Compound & Symmetry & System & Method & Result & lab value \\
\hline
LaPtSi & I4$_{1}$md, no. 109 & - & r²SCAN & bulk modulus 115 GPa & - \\
Hf$_{6}$Zn$_{7}$ & R-3m, no. 166 & (20-25) face & r²SCAN & electron work function 3.87 eV & - \\
O$_{8}$Sr$_{6}$Zr & Fm-3m, no. 225 & - & r²SCAN & ρ 4.74 g cm⁻³; E$_{hull}$ (compound itself excluded from the hull) 19 meV atom⁻¹; E$_{coh}$ 5.76 eV atom⁻¹ & - \\
Co$_{4}$Ge$_{6}$Mn & I-42m, no. 121 & (001) face & r²SCAN & surface formation energy 1.53 J m⁻² & - \\
AsSc$_{2}$Se & P6$_{3}$/mmc, no. 194 & - & r2SCAN+rVV10 & volume per atom 20.5 Å3/atom & - \\
nickel germanate (Ni$_{2}$GeO$_{4}$) & Fd-3m, no. 227 & (310) face & r²SCAN & surface formation energy 1.80 J m⁻² & - \\
8H-silicon carbide & P6$_{3}$mc, no. 186 & - & GW (G0W0@HSE06) & calculated bandgap energy 3.22 eV & band gap = 2.86 eV (8H, indirect, exciton gap) \\
O$_{24}$Sc$_{7}$V$_{9}$ & P1, no. 1 & - & r2SCAN+U & bulk modulus 196 GPa & - \\